Computed values

## wurtzite AlN co-doped with Ca (8.33% of cation sites) and Zr (8.33% of cation sites), (0001) film, biaxial strain ε = +3%, one Al₄₀Ca₄Zr₄N₄₈ quasirandom cell, no domain walls
GGA-PBEsol results
remark: not checked against measurements
elastic constant C11: 273 GPa
elastic constant C12: 108 GPa
elastic constant C13: 110 GPa
elastic constant C33: 193 GPa
elastic constant C44: 106 GPa

## wurtzite-structure Al₀.₇₅Sc₀.₂₅N with 6.25% cation-site occupancy by hafnium and 2.08% charge-compensating metal-site vacancies, σ = 0, monodomain, single SQS configuration, Al₃₂Sc₁₂Hf₃N₄₈
r2SCAN+rVV10 results
remark: not checked against measurements
elastic constant C11: 306 GPa
elastic constant C12: 154 GPa
elastic constant C13: 128 GPa
elastic constant C33: 219 GPa
elastic constant C44: 107 GPa

## polar orthorhombic (Pca21) HfO₂ with In on 12.5% of the cation sites and Ta on 12.5% of the cation sites, zero stress, single Hf₂₄In₄Ta₄O₆₄ SQS, single domain, axis 1 ∥ long axis, axis 3 ∥ P (fluorite reference)
r2SCAN+rVV10 results
remark: not checked against measurements
elastic constant C11: 358 GPa
elastic constant C22: 400 GPa
elastic constant C33: 388 GPa
elastic constant C23: 132 GPa
elastic constant C13: 102 GPa
elastic constant C12: 142 GPa

## ZrO₂:Pr (Pca2₁, 6.25% cation-site substitution, 1.56% of O sites vacant for charge balance), zero stress, single Zr₃₀Pr₂O₆₃ SQS, single domain, axis 1 ∥ long axis, axis 3 ∥ P (fluorite reference)
LDA results
remark: not checked against measurements
elastic constant C11: 371 GPa
elastic constant C22: 366 GPa
elastic constant C33: 354 GPa
elastic constant C23: 126 GPa
elastic constant C13: 125 GPa
elastic constant C12: 155 GPa

## polar orthorhombic (Pca21) Hf0.5Zr0.5O2 with Al on 3.12% of the cation sites and F on 1.56% of the anion sites, stress-free, one quasi-random Zr16Hf15AlO63F cell, single domain, axis 1 the long one and 3 along the polarization as counted from fluorite
HSE results
remark: not checked against measurements
elastic constant C11: 336 GPa
elastic constant C22: 404 GPa
elastic constant C33: 401 GPa
elastic constant C23: 131 GPa
elastic constant C13: 94 GPa
elastic constant C12: 128 GPa

## Hf₀.₅Zr₀.₅O₂:Ca (Pca2₁, 3.12% cation-site substitution, 1.56% of O sites vacant for charge balance), coherently strained (001) film, 0% biaxial, disorder represented by one Zr₁₆Hf₁₅CaO₆₃ quasirandom cell, single ferroelectric domain, 1-axis long, 3-axis parallel to the fluorite-referenced polarization
GGA-PBEsol results
remark: not checked against measurements
elastic constant C11: 363 GPa
elastic constant C22: 373 GPa
elastic constant C33: 370 GPa
elastic constant C23: 127 GPa
elastic constant C13: 117 GPa
elastic constant C12: 147 GPa

## polar orthorhombic (Pca21) Hf0.5Zr0.5O2 with Ti on 6.25% of the cation sites, (001) film at +1% biaxial strain, one quasi-random Hf15Zr15Ti2O64 cell, single domain, axis 1 the long one and 3 along the polarization as counted from fluorite
GGA-PBEsol results
remark: not checked against measurements
elastic constant C11: 259 GPa
elastic constant C22: 355 GPa
elastic constant C33: 347 GPa
elastic constant C23: 104 GPa
elastic constant C13: 66 GPa
elastic constant C12: 82 GPa

## wurtzite GaN co-doped with Zn (16.7% of cation sites) and Si (16.7% of cation sites), σ = 0, monodomain, single SQS configuration, Ga₃₂Zn₈Si₈N₄₈
r2SCAN+rVV10 results
remark: not checked against measurements
elastic constant C11: 357 GPa
elastic constant C12: 135 GPa
elastic constant C13: 101 GPa
elastic constant C33: 395 GPa
elastic constant C44: 95 GPa

## Al₀.₇₅Sc₀.₂₅N:P (wurtzite, 2.08% of anion sites substituted), σ = 0, monodomain, single SQS configuration, Al₃₆Sc₁₂PN₄₇
r2SCAN+rVV10 results
remark: not checked against measurements
elastic constant C11: 326 GPa
elastic constant C12: 149 GPa
elastic constant C13: 125 GPa
elastic constant C33: 249 GPa
elastic constant C44: 104 GPa

## HfO₂:Sc (Pca2₁, 6.25% cation-site substitution, 1.56% of O sites vacant for charge balance), coherently strained (111) film, -1% biaxial, disorder represented by one Hf₃₀Sc₂O₆₃ quasirandom cell, single ferroelectric domain, 1-axis long, 3-axis parallel to the fluorite-referenced polarization
r2SCAN+rVV10 results
remark: not checked against measurements
elastic constant C11: 422 GPa
elastic constant C22: 413 GPa
elastic constant C33: 411 GPa
elastic constant C23: 140 GPa
elastic constant C13: 132 GPa
elastic constant C12: 171 GPa

## defective WZ Ga₀.₇₅Sc₀.₂₅N ([V_cation] = 4.17% of cation sites, [V_N] = 4.17% of N sites, mutually compensating), σ = 0, monodomain, single SQS configuration, Ga₃₄Sc₁₂N₄₆
LDA results
remark: not checked against measurements
elastic constant C11: 245 GPa
elastic constant C12: 106 GPa
elastic constant C13: 88 GPa
elastic constant C33: 240 GPa
elastic constant C44: 59 GPa

## ZrO₂:Sr (Pca2₁, 6.25% cation-site substitution, 3.12% of O sites vacant for charge balance), coherently strained (001) film, +2% biaxial, disorder represented by one Zr₃₀Sr₂O₆₂ quasirandom cell, single ferroelectric domain, 1-axis long, 3-axis parallel to the fluorite-referenced polarization
GGA-PBEsol results
remark: not checked against measurements
elastic constant C11: 230 GPa
elastic constant C22: 304 GPa
elastic constant C33: 302 GPa
elastic constant C23: 95 GPa
elastic constant C13: 74 GPa
elastic constant C12: 70 GPa